DFT results

## AlN(10-10), with one NH2 on each top Al and one H on each top N, reaction N-H* + N-Al(NH2)2* → (N)2Al(NH2)* + NH3 (condensation; following N-H* + AlMe3 → N-AlMe2* + CH4 and then N-AlMe2* + NH3 → N-AlMe(NH2)* + CH4 and then N-AlMe(NH2)* + NH3 → N-Al(NH2)2* + CH4; the grafted Al is bonded to one N and one NH2 of the surface), 0.93 nm² cell
r²SCAN+rVV10 results
remark: not checked against measurements; may be largely strain
reaction energy to the separated products: 2.69 eV
E_adsorbed products − E_reactants, before desorption: 0.32 eV
E_des of the gas-phase product: 2.37 eV

## otherwise bare Si0.5Ge0.5(001)-2×1 surface, biaxially strained by −2.0% to match the in-plane lattice of Si, reaction SiHCl* → SiCl* + H* (decomposition of an adsorbed fragment; the group's H moves to a surface Ge atom that is bonded to its site) bridging neighbouring atoms of two dimers in one row (Si and Si), 2.36 nm² cell
rev-vdW-DF2//r²SCAN+rVV10 results
remark: not checked against measurements; one random arrangement of the alloy; the reference surface relaxed to a lower form
E_rxn: 0.28 eV
ΔE_rxn, product at the best site found: 0.00 eV

## hydroxylated monoclinic HfO2(-111), with 2.3 terminal OH and 2.3 bridging OH per nm², reaction O-Hf(NMe2)3* + OH → O-Hf(NMe2)2(OH)* + NMe2 (ligand's substitution by a radical; following O-H* + Hf(NMe2)4 → O-Hf(NMe2)3* + HNMe2; the grafted Hf is bonded to two O of the surface), 1.31 nm² cell
ωB97M-V//r²SCAN+rVV10 results
remark: not checked against measurements
reaction energy ΔE, separated reactants → separated products: -1.74 eV

## a-La2Hf2O7, reaction La-O + H2O → La-OH + H-O of one molecule with one La-O bond, lowest found in a search over such bonds
PBE0-D3(BJ) on r²SCAN+rVV10 geometries results
remark: the same calculation in r2SCAN+rVV10 missed its lab check on reaction energies; a learned potential made the glass; the search is unsure in glasses with a metal; the attacked bond doesn't fully break; the energy may include a settling of the glass
ΔEr with respect to the isolated gas molecule and the empty glass host (exothermic if < 0): -1.77 eV

## the reaction CH3NC(CH3)O* → CH3C(O)NCH2* + H* on Co(0001)
rev-vdW-DF2 results
remark: not checked against measurements
reaction energy with each species adsorbed separately: 0.01 eV

## the reaction Hf(NH2)CpCl3* → HfCp(NH)Cl3* + H* on Hf/N-terminated HfN(100)
optB88-vdW//rev-vdW-DF2 results
remark: this method puts whole depositions too far uphill
reaction energy with each species adsorbed separately: -0.82 eV

## a-Nb2O5, reaction Nb-O + CH3OH → Nb-OCH3 + H-O of one molecule with one Nb-O bond, at one 1.8 Å bond picked for a low product, with the attacked Nb bonded to 5 O, and the leaving O to 2 Nb at an angle of 142° to the bond
r²SCAN on r²SCAN+rVV10 geometries results
remark: the same calculation in r2SCAN+rVV10 missed its lab check on reaction energies; a learned potential made the glass; other bonds change too; the search is unsure in glasses with a metal; the attacked bond doesn't fully break
ΔEr with respect to the isolated gas molecule and the empty glass host (exothermic if < 0): -0.35 eV

## Al(C2H5)F2(ads) → Al(C2H5)F(ads) + F(ads) on Al-terminated Ni2Al3(10-11)
rev-vdW-DF2 results
remark: this method puts whole depositions too far uphill
reaction energy with each species adsorbed separately: 0.38 eV

## reaction Ti(CH2)(CH3)Cp2* → Ti(CH3)Cp2* + CH2* on Si-terminated TiSi(210) (axes b < c < a)
optB88-vdW//rev-vdW-DF2 results
remark: this method puts whole depositions too far uphill
reaction energy with each species adsorbed separately: -0.09 eV

## cyclo[C(CH2CH3)(SiCl2)CHCHCHCH]* + * → cyclo[C(CH2CH3)(SiCl)CHCHCHCH]* + Cl* on CoSi2(110) (Co/Si-terminated)
RPBE//rev-vdW-DF2 results
remark: not checked against measurements
reaction energy with each species adsorbed separately: -0.16 eV

## Al(C2H5)Cl* → AlCl* + C2H5* on Al-terminated NiAl(100)
rev-vdW-DF2 results
remark: this method puts whole depositions too far uphill
reaction energy with each species adsorbed separately: -0.52 eV

## the reaction CHCHCCH(O)CH2CH2CC* → CHCHCCH(O)CH2CHCC* + H* on Rh(100)
RPBE//rev-vdW-DF2 results
remark: not checked against measurements
reaction energy with each species adsorbed separately: 0.66 eV

## (100) facet of LiF, ligand transfer F* + HCOOH → HCOO* + HF, which hands HCOO to a top Li atom (originally bonded to 5 F), 1.18 nm² cell
rev-vdW-DF2//r²SCAN+rVV10 results
remark: not checked against measurements; the ligand ends on another atom
overall reaction energy, separated reactants to separated products: 0.63 eV

## a-Si4O5N2, reaction Si-N + H2 → Si-H + H-N of one molecule with one Si-N bond, at one 1.8 Å bond picked for a low transition state, with the attacked Si bonded to 3 N and 1 O, and the leaving N to 3 Si at angles of 88° and 129° to the bond
r²SCAN+rVV10 results
remark: this method missed its lab check on reaction energies; a learned potential made the glass
ΔEr with respect to the isolated gas molecule and the empty glass host (exothermic if < 0): -0.07 eV

## Ta(110) with a terrace F coverage of 3.3 nm⁻², etch step *TaOF + *F → TaOF2(g) (the Ta is an adatom, and takes F from the terrace), 1.23 nm² cell
rev-vdW-DF2//r²SCAN+rVV10 results
remark: not checked against measurements; its electronic state is in doubt; the open-shell product is less sure
reaction energy to the separated products: 4.61 eV
desorption energy of the volatile product: 3.78 eV

## surface reaction CH3CH2I(ads) → CH2CH2I(ads) + H(ads) on Ir(111) precovered with 1.9 ethylcyclopentadienyl groups per nm², 1.61 nm² cell
r²SCAN+rVV10//rev-vdW-DF2 results
remark: not checked against measurements
reaction energy with each species adsorbed separately: -0.07 eV

## reaction IrF* → Ir* + F* on Si-terminated IrSi(011) (axes b < a < c) precovered with 5.1 F per nm², 1.57 nm² cell
r²SCAN+rVV10//rev-vdW-DF2 results
remark: this method puts whole depositions too far uphill; the surface itself rearranges; the layer rearranges into a higher form than its reference, and a lower one may exist; an adsorbed state may be short-lived
reaction energy with each species adsorbed separately: 0.28 eV

## (2×1)-reconstructed Si(100) carrying one H on every dimer atom, etch step (*Si)2(*SiH)Si(OH) + OH(g) → Si-O-Si, with the radical bridging the two atoms whose bond has parted (OH• breaking the Si-Si back bond), 1.18 nm² cell
rev-vdW-DF2//r²SCAN+rVV10 results
remark: not checked against measurements
ΔE from the separated reactants to the product: -2.50 eV

## hydrogenated amorphous silicon carbide (a-SiC:H, 42 at.% H, Si40C44H60 cell), reaction Si-Si + H2S → Si-SH + H-Si of one molecule with one Si-Si bond, at one 2.47 Å bond picked as typical, with the attacked Si bonded to 3 C and 1 Si, and the leaving Si to 3 C and 1 Si at angles of 101°, 110° and 119° to the bond
PBE0-D3(BJ) on r²SCAN+rVV10 geometries results
remark: the same calculation in r2SCAN+rVV10 missed its lab check on reaction energies; the glass is a bond-switching model
ΔEr with respect to the isolated gas molecule and the empty glass host (exothermic if < 0): 0.17 eV

## reaction Al(N(CH3)3)* → Al* + N(CH3)3* on Al/Cu-terminated θ-CuAl2(101)
r²SCAN+rVV10//rev-vdW-DF2 results
remark: this method puts whole depositions too far uphill
reaction energy with each species adsorbed separately: 0.08 eV

## reaction Ti(N(CH3)2)2Cl2* + Si* → Ti(N(CH3)2)2Cl* + SiCl* on Si/Ti-terminated Ti5Si3(0001)
RPBE//rev-vdW-DF2 results
remark: this method puts whole depositions too far uphill; the program warned about an electronic state
reaction energy with each species adsorbed separately: 0.01 eV

## the reaction CH3CH2CH2C* → CH3CH2CHC* + H* on Al/Cu-terminated η2-CuAl(001) (axes b < c < a)
r²SCAN+rVV10//rev-vdW-DF2 results
remark: not checked against measurements
reaction energy with each species adsorbed separately: 0.59 eV

## Ge(110) with one F bonded to every outermost Ge atom, etch step F(g) → F (on the site's own Ge), with the surface's Ge-Ge (the named bond) parted (the first reaction of F• near the Ge-Ge chain bond of (*Ge)(*GeF)GeF2; once the site has reacted with 1 F2), 1.36 nm² cell
r²SCAN+rVV10 results
remark: not checked against measurements
ΔE from the separated reactants to the product: -3.31 eV

## a-Na2Si2O5, reaction Na-O + NH3 → Na-NH2 + H-O of one molecule with one Na-O bond, at one 2.33 Å bond picked as typical, with the attacked Na bonded to 5 O, and the leaving O to 1 Si and 3 Na at angles of 94°, 101° and 113° to the bond
rev-vdW-DF2 on r²SCAN+rVV10 geometries results
remark: the same calculation in r2SCAN+rVV10 missed its lab check on reaction energies; a learned potential made the glass; other bonds change too; the search is unsure in glasses with a metal; the attacked bond doesn't fully break
ΔEr with respect to the isolated gas molecule and the empty glass host (exothermic if < 0): 1.89 eV

## I loss from adsorbed SiH2I2 to give SiH2I* and I* on the Ni/Si termination of NiSi(111) after preadsorption of 2.6 PF3/nm², 1.16 nm² cell
optB88-vdW//rev-vdW-DF2 results
remark: not checked against measurements; it may split as it lands
reaction energy with each species adsorbed separately: -1.52 eV

## PF3(ads) → PF2(ads) + F(ads) on Si-terminated Mo5Si3(110)
optB88-vdW//rev-vdW-DF2 results
remark: not checked against measurements
reaction energy with each species adsorbed separately: -1.05 eV

## the reaction Al(Me-amd)(CH3)2* → Al(Me-amd)(CH3)* + CH3* on Al/Ru-terminated RuAl(110), Me-amd: N,N'-dimethylacetamidinate
RPBE//rev-vdW-DF2 results
remark: this method puts whole depositions too far uphill
reaction energy with each species adsorbed separately: -0.51 eV

## the reaction Zn(C2H5)F* → ZnF* + C2H5* on Pt(111)
rev-vdW-DF2 results
remark: this method puts whole depositions too far uphill
reaction energy with each species adsorbed separately: -1.18 eV

## reaction CO* → C* + O* on Si-terminated HfSi(210) (axes b < c < a)
RPBE//rev-vdW-DF2 results
remark: not checked against measurements; the surface itself rearranges
reaction energy with each species adsorbed separately: -0.64 eV

## on-surface decomposition of Al(CH3CH(CH2)CH3)2I* to Al(CH3CH(CH2)CH3)2* and I* on D0₂₃ ZrAl3(110) with Al termination
rev-vdW-DF2 results
remark: this method puts whole depositions too far uphill
reaction energy with each species adsorbed separately: -0.38 eV

## amorphous ZnSnO3, reaction Sn-O + H2O → Sn-OH + H-O of one molecule with one Sn-O bond, at one 2.13 Å bond picked as typical, with the attacked Sn bonded to 6 O, and the leaving O to 1 Zn and 2 Sn at angles of 102° and 134° to the bond
rev-vdW-DF2 on r²SCAN+rVV10 geometries results
remark: the same calculation in r2SCAN+rVV10 missed its lab check on reaction energies; a learned potential made the glass; other bonds change too; the search is unsure in glasses with a metal; the molecule falls apart with no barrier; the attacked bond doesn't fully break
ΔEr with respect to the isolated gas molecule and the empty glass host (exothermic if < 0): 1.50 eV

## unpassivated surface of amorphous Al2O3, etch step (*Cl)(*O)(*OH)2AlCl2 → the surface without it + AlCl3(g) (AlCl3 leaving; once the site has reacted with 3 HCl), at the Al that starts bonded to O at 1.87, O at 1.94, O at 1.99, Cl at 2.25, Cl at 2.35 and Cl at 2.43 Å, whose 1.94 Å bond breaks, whose 1.87 Å bond breaks, whose 1.99 Å bond breaks, 1.11 nm² cell
rev-vdW-DF2//r²SCAN+rVV10 results
remark: not checked against measurements; one patch of a glass that a learned potential made
reaction energy to separated products: 2.44 eV
desorption energy E_des of the volatile product: 2.25 eV